Simulation summary

Formula	Symmetry	System	Functional	Remark	Result
diamond cubic Si	Fd-3m	defect pair of substitutional nitrogen and substitutional gold, charge +1, spin 1/2, about C1 symmetry, nucleus: Si with 4 Si at 2.32 to 2.36 Å, 6.09 Å from the atom with the most spin	r2SCAN on HSE06 geometries	-	spin-up minus spin-down electron count in the atom's Voronoi cell 0.038 electrons
NF3 adsorbed on Ru(0001), with a quarter layer of O in hcp hollows (2×2)	-	coverage 0.99 per nm², reacted: split into NF (on Ru) and 2 × F (on Ru), 2 F-N bonds opened	r2SCAN+rVV10	not checked against measurements; other products may be lower	adsorption energy with surface reaction, referenced to the gas-phase molecule (exothermic negative) -5.64 eV
InGaZnO4 in the amorphous phase	-	O atom (neighbours Ga at 1.84 Å (which has 3 O), Zn at 1.95 Å (5 O), Zn at 1.98 Å (5 O); 2.53 Å from the defect) at an O vacancy (charge 0; the missing O was bonded to 1 In, 1 Ga and 2 Zn; nearest metals Ga at 1.5 Å, Zn at 1.7 Å, In at 2.3 Å, Zn at 2.6 Å and Zn at 3.3 Å), spectral broadening 1 eV, measured ZnO peak used as the energy calibration standard	r2SCAN with a full core hole	not checked against measurements; a learned potential made the glass	cross section at the 1st of 5 maxima in the O K-edge NEXAFS spectrum 0.91 Mb; σ_peak (O K-edge, 2nd of 5 peaks) 0.90 Mb; O K-edge absorption cross section at the 3rd of 5 peaks 0.75 Mb; σ_peak (O K-edge, peak 4 of 5) 0.67 Mb; σ_peak (O K-edge, peak 5 of 5) 0.40 Mb
a-SiO2 with a surface OH coverage of 4.1 per nm²	-	reaction O-H* + Ru(EtCp)2 → O-Ru(EtCp)* + EtCpH (Ru(EtCp)2 = bis(ethylcyclopentadienyl)ruthenium) at a full inhibitor layer of CF3COOH (bound by CF3COOH + OH* → C2O2F3* + H2O; 3.4 per nm²), less one molecule per cell,, 1.45 nm² of surface per supercell	HSE06-D3(BJ)//r2SCAN+rVV10	not checked against measurements; an unconfirmed saddle; one patch of a glass that a learned potential made; the slab has a lower form	transition-state level, with the zero of energy at the separated reactants 2.11 eV; ΔE‡ (from the adsorbed state) 2.90 eV
a-HfO2 with a surface OH coverage of 6.7 per nm²	-	reaction Hf(NMe2)4 → HfC8H24N4(H)* (in which the surface's O-H bond parts, with what it took from the surface in brackets; Hf(NMe2)4 = tetrakis(dimethylamido)hafnium) at a full inhibitor layer of (dimethylamino)trimethylsilane (bound by SiMe3(NMe2) + H* → SiC3H9* + C2H7N; 2.5 per nm²), less one molecule per cell,, 1.19 nm² periodic slab, gas held at 10 Pa	transition-state theory on r2SCAN+rVV10	not checked against measurements; from a constrained structure, not a true saddle; one patch of a glass that a learned potential made; the product can fall back, so it assumes a further step that takes 1 s; with estimated vibrations	log10(r_net / s⁻¹) per site at 150 °C, competing reactions neglected -5.7; log10(r_net / s⁻¹) per site at 250 °C, competing reactions neglected -8.6; log10(r_net / s⁻¹) per site at 350 °C, competing reactions neglected -10.5
dissociation of adsorbed CH3N into CH2N* and H* on Al-terminated θ-CuAl2(001)	-	-	rev-vdW-DF2	not checked against measurements	reaction energy at infinite separation of the adsorbed species 0.79 eV
boron in-diffusion at the stepped Mo(321) surface	-	1.8 B atoms/nm², from the lowest-energy site within 2.15 Å below the surface to the lowest-energy site at a depth of 2.15–4.3 Å	BEEF-vdW on rescaled rev-vdW-DF2 geometries	not checked against measurements	overall classical barrier height (ZPE excluded) 1.87 eV
the reaction CH3CHCHN(CH2)CH2* → CH2CHCHN(CH2)CH2* + H* on Si-terminated NiSi2(111)	-	-	r2SCAN+rVV10//rev-vdW-DF2	the same calculation in rev-vdW-DF2 missed its lab check	Ea from the adsorbed reactant 1.30 eV
gas-phase dissociative ionization e⁻ + SnMe3(SMe) → SnMe2(SMe)⁺ + CH3 + 2 e⁻	-	-	PBE0-D3(BJ)//ωB97X-D3(BJ)	not checked against measurements	thermodynamic threshold energy at 0 K 9.08 eV
α-Si3N4	-	iron on the silicon site, 6c site, 4-fold coordinated by nitrogen, average site–N distance 1.74 Å	HSE	less sure for a partly filled d or f shell; the host's gap may be too narrow; this method missed its lab check	charge-state transition level (0/1−) referenced to the VBM 1.09 eV; charge-state transition level (0/1−) under the CBM 5.04 eV; charge-state transition level (1−/2−) referenced to the VBM 3.98 eV; charge-state transition level (1−/2−) under the CBM 2.15 eV
pair of neutral Ta and Os atoms in vacuum	-	lowest state identified, atoms colliding head-on, vs. initial relative kinetic energy	scalar-relativistic ωB97M-V	not checked against measurements; lacks spin-orbit coupling, which matters here	distance of closest approach at 1 eV 1.696 Å; distance of closest approach at 3 eV 1.653 Å; distance of closest approach at 10 eV 1.550 Å; distance of closest approach at 30 eV 1.400 Å; distance of closest approach at 100 eV 1.189 Å
amidinate ligand transfer to the Rh(111) surface (RhO(Me-amd)* → RhO* + Me-amd*)	-	Me-amd: N,N'-dimethylacetamidinate	rev-vdW-DF2	this method missed its lab check	Ea from the adsorbed reactant 0.67 eV
Co-decorated Σ3 (111)[1-10] STGB of BCC W	-	at interstitial sites, 1.44 atoms nm⁻² of solute	PBEsol+SOC + Landauer transport	the same calculation in r2SCAN missed its lab check on pure metals' clean boundaries; may not be converged	ΔRA relative to the clean boundary -0.19 fΩ m²; ASR (area-specific resistance) 1.25 fΩ m²; average electron reflection coefficient 49.7 %; Landauer conductance per unit area 0.3972 ×10¹⁵ S/m²
clean Si(001)-(2×1)	-	reaction H2O(g) → OH* + H* (dissociative adsorption) at neighbouring atoms of two dimers in one row (bare Ge and bare Ge), slab model with a 2.36 nm² lateral cell	r2SCAN+rVV10	not checked against measurements; a state with two lone dangling bonds may have a lower, spin-polarized form	E(product) − E(separated reactants) -1.18 eV
slab model of the antipolar orthorhombic Pbca Hf0.5Zr0.5O2 (211) surface (free-standing, 5 cation layers)	-	10.0 x 5.2 x 5.1 Å reference cell for hkl, interleaved Hf and Zr planes, top and bottom surfaces each with 4 H2O adsorbed per 90 Å² cell	r2SCAN+rVV10	not checked against measurements; sensitive to the arrangement of H	absolute electrostatic potential energy difference between the vacuum regions on either side of the slab 0.37 eV; change in ionization potential relative to the bare film (from the bulk VBM, averaged over both surfaces) -0.88 eV
S solute at the fcc Cu Σ3 (111)[1-10] STGB (coherent twin)	-	replacing Cu, 3.01 solute atoms per nm²	r2SCAN + Landauer transport	this method missed its lab check on pure metals' clean boundaries; the solute hardly binds there; the solute's site lies off the boundary plane; may not be converged	ΔRA relative to the clean boundary 0.362 fΩ m²; ASR (area-specific resistance) 0.387 fΩ m²; average electron reflection coefficient 30.2 %; Landauer conductance per unit area 0.7788 ×10¹⁵ S/m²
Mo2N	I41/amd	silver on the nitrogen site, Δμi ≤ 0 and vacancy E_f ≥ 0 as the only bounds on the rich limits, no limits from other compounds	r²SCAN	not checked against measurements; the host's order may not be its lowest; the perfect host can distort, which makes this less sure	E_sol(Ag), Mo-rich, μ_Ag = E_bulk(Ag) 7.31 eV; E_sol(Ag), N-rich, μ_Ag = E_bulk(Ag) 7.35 eV